Within MS2, Hf<sub>3</sub>VCN<sub>3</sub> (I4mm, No. 107) (under biaxial strain of +1% in the (001) plane) (remark: doubtful) is found to have a density of electronic states g(E) within roughly 0.2 eV on either side of the Fermi level of 0.470 states/eV per atom.

Within rSCAN, Pb2FeCoO6 (Fm-3m) is found to have a density of electronic states g(E) within roughly 0.2 eV on either side of the Fermi level of 0.493 states/eV per atom, a near-E<sub>F</sub> spin polarization of -28.61 % and a largest local spin magnetic moment μ<sub>spin</sub> of 3.042 Bohr magnetons.

ordered Hf<sub>0.5</sub>Zr<sub>0.5</sub>N (P4/mmm, No. 123) (under biaxial strain of +3% in the (001) plane) was studied in MS2, where its density of electronic states g(E) within roughly 0.2 eV on either side of the Fermi level equals 0.314 states/eV per atom, its ⟨v<sub>F</sub>⟩ equals 10.15 10⁵ m/s, its E<sub>strain</sub> equals 38.96 meV atom⁻¹ and its ⟨σ<sub>∥</sub>⟩ (tension positive) equals 16.75 GPa.

Within PBE, ZrMoN<sub>2</sub> (zirconium molybdenum nitride) (P-3m1, No. 164) (remark: doubtful) is found to have a density of electronic states g(E) within roughly 0.2 eV on either side of the Fermi level of 0.324 states/eV per atom.

Within PBEsol, intermetallic PbSn (P2/c, No. 13) is found to have a density of electronic states g(E) within roughly 0.2 eV on either side of the Fermi level of 0.580 states/eV per atom and a ⟨v<sub>F</sub>⟩ of 9.525 10⁵ m/s.

Within r²SCAN, B2 TiNi (Pm-3m) is found to have a density of electronic states g(E) within roughly 0.2 eV on either side of the Fermi level of 1.250 states/eV per atom and a ⟨v<sub>F</sub>⟩ of 3.638 10⁵ m/s.

Within PW91, intermetallic PdIr (R-3m, No. 166) (under biaxial strain of +1.2% in the (0001) plane) (remark: doubtful: the average over energy may be far from the value at the Fermi level itself, and can even change the other way) is found to have a density of electronic states g(E) within roughly 0.2 eV on either side of the Fermi level of 1.192 states/eV per atom.

PtNiSi<sub>2</sub> (platinum nickel silicide) (Pmn2<sub>1</sub>, No. 31) was studied in LDA, where its density of electronic states g(E) within roughly 0.2 eV on either side of the Fermi level equals 0.280 states/eV per atom.

Within r²SCAN, FeCo2NiB2 (Cm) is found to have a density of electronic states g(E) within roughly 0.2 eV on either side of the Fermi level of 0.680 states/eV per atom, a near-E<sub>F</sub> spin polarization of -66.81 % and a largest local spin magnetic moment μ<sub>spin</sub> of 2.461 Bohr magnetons.

Within optB86b-vdW, intermetallic TiRu<sub>2</sub>Ir (P4/mmm, No. 123) is found to have a density of electronic states g(E) within roughly 0.2 eV on either side of the Fermi level of 1.112 states/eV per atom and a ⟨v<sub>F</sub>⟩ of 3.445 10⁵ m/s.

Ba<sub>2</sub>BiNbO<sub>6</sub> (barium bismuth niobium oxide) (P4/mmm, No. 123) (at 2.5 GPa) was studied in r²SCAN, where its density of electronic states g(E) within roughly 0.2 eV on either side of the Fermi level equals 0.124 states/eV per atom.

AuGaTe<sub>2</sub> (gold gallium telluride) (P3m1, No. 156) (under biaxial strain of +2% in the (0001) plane) was studied in r2SCAN+D4, where its density of electronic states g(E) within roughly 0.2 eV on either side of the Fermi level equals 0.285 states/eV per atom.

Fe2PtNi (Cmmm) was studied in PBE, where its density of electronic states g(E) within roughly 0.2 eV on either side of the Fermi level equals 0.617 states/eV per atom, its ⟨v<sub>F</sub>⟩ equals 4.272 10⁵ m/s, its near-E<sub>F</sub> spin polarization equals -41.06 % and its largest local spin magnetic moment μ<sub>spin</sub> equals 2.697 Bohr magnetons.

tetragonal Fe<sub>2</sub>As was studied in r²SCAN, where its density of electronic states g(E) within roughly 0.2 eV on either side of the Fermi level equals 0.671 states/eV per atom, its near-E<sub>F</sub> spin polarization equals -35.15 % and its largest local spin magnetic moment μ<sub>spin</sub> equals 2.890 Bohr magnetons. Experiment gives it an ordered moment of 2.05 μB (Cu2Sb type, for Fe, site M(II)).

Within PBE, dhcp Pd (P63/mmc) is found to have a density of electronic states g(E) within roughly 0.2 eV on either side of the Fermi level of 2.302 states/eV per atom.

Within WC, D022 TiAl<sub>3</sub> (I4/mmm, No. 139) is found to have a density of electronic states g(E) within roughly 0.2 eV on either side of the Fermi level of 0.447 states/eV per atom and a ⟨v<sub>F</sub>⟩ of 4.540 10⁵ m/s.

Within PBE, TaSiC2 (R3m) is found to have a density of electronic states g(E) within roughly 0.2 eV on either side of the Fermi level of 0.383 states/eV per atom and a ⟨v<sub>F</sub>⟩ of 3.692 10⁵ m/s.

Within MS2, intermetallic MnFe (Pm-3m, No. 221) is found to have a density of electronic states g(E) within roughly 0.2 eV on either side of the Fermi level of 0.797 states/eV per atom, a ⟨v<sub>F</sub>⟩ of 4.103 10⁵ m/s, a near-E<sub>F</sub> spin polarization of 80.78 % and a largest local spin magnetic moment μ<sub>spin</sub> of 2.640 Bohr magnetons.

Within PBE+D3(BJ), AuGaSSe (Cm, No. 8) (+1% biaxial strain in (001), no Poisson relaxation) (remark: doubtful) is found to have a density of electronic states g(E) within roughly 0.2 eV on either side of the Fermi level of 0.214 states/eV per atom.

intermetallic MnCoNi<sub>2</sub> (Pmmm, No. 47) (uniaxial [010] strain of +1.5%) was studied in r²SCAN, where its density of electronic states g(E) within roughly 0.2 eV on either side of the Fermi level equals 0.552 states/eV per atom, its ⟨v<sub>F</sub>⟩ equals 4.157 10⁵ m/s, its near-E<sub>F</sub> spin polarization equals -46.23 % and its largest local spin magnetic moment μ<sub>spin</sub> equals 3.616 Bohr magnetons.

Within PBEsol, Li<sub>2</sub>Cl<sub>3</sub> (lithium chloride) (R-3c, No. 167) is found to have a density of electronic states g(E) within roughly 0.2 eV on either side of the Fermi level of 0.688 states/eV per atom.

Within PBE, GdCo5 (P6/mmm) (-1.5% uniaxial strain along [0001]) is found to have a density of electronic states g(E) within roughly 0.2 eV on either side of the Fermi level of 1.684 states/eV per atom, a near-E<sub>F</sub> spin polarization of -78.39 %, a largest local spin magnetic moment μ<sub>spin</sub> of 6.635 Bohr magnetons, an E<sub>strain</sub> of 1.711 meV atom⁻¹ and a stress along the uniaxial loading direction (positive for tension) of -2.579 GPa.

ordered MnSe<sub>0.5</sub>Te<sub>0.5</sub> (P4mm, No. 99) was studied in r²SCAN, where its density of electronic states g(E) within roughly 0.2 eV on either side of the Fermi level equals 0.813 states/eV per atom, its ⟨v<sub>F</sub>⟩ equals 2.901 10⁵ m/s, its near-E<sub>F</sub> spin polarization equals -38.51 % and its largest local spin magnetic moment μ<sub>spin</sub> equals 2.523 Bohr magnetons.

Within optB88-vdW, MoS<sub>2</sub> (molybdenum sulfide) (P-3m1, No. 164) (cell parameters taken from MoSe<sub>2</sub>) is found to have a density of electronic states g(E) within roughly 0.2 eV on either side of the Fermi level of 0.437 states/eV per atom.